At the OFR2 level, Ga2AlBSb4 (P3m1) (-2% biaxial strain in the (0001) plane) shows a volume of 25.1 Å³/atom.
At the HISS+SOC level, Rb2Li4PSb (Pmm2) shows a lowest optical phonon at the zone centre (negative if imaginary) of 38.37 cm⁻¹.